orthorhombic Cs2PbCl2IBr (Fmm2) | PET-MAD-S 1.6 (machine-learned potential) | energy of mixing from Cs2PbCl2Br2 and Cs2PbCl2I2 in the I4/mmm structure 1.714 meV/atom